Calculations on Tm3O3(BO3) (#11) with DFT-PBE (remark: 4f levels left out) yield a calculated direct gap Eg^dir of 3.47 eV. Calculations on Sr3La2Al2O8(O2) (#139) with DFT-r2SCAN yield a calculated direct gap Eg^dir of 3.43 eV. Calculations on 2H-WS2 (P63/mmc) with DFT-r2SCAN yield a calculated direct gap Eg^dir of 1.88 eV. As measured, WS2 (P63/mmc) has a smallest direct gap of 2.0 eV (300 K, A exciton transition energy, exciton binding not added). With DFT-HSE06, we obtain for Cs2H17 (Pmm2) a calculated direct gap Eg^dir of 3.47 eV. Calculations on YBiTe3 (#11) with DFT-HSE06 yield a calculated direct gap Eg^dir of 0.45 eV. Calculations on Cs2CdICl3 (#11) with DFT-HSE06 yield a calculated direct gap Eg^dir of 4.72 eV. With r2SCAN+U, we obtain for Lu2Mn6O9 (#63) a calculated direct gap Eg^dir of 2.38 eV. Calculations on InSnBr3 (R3c) with DFT-HSE06 yield a calculated direct gap Eg^dir of 3.42 eV.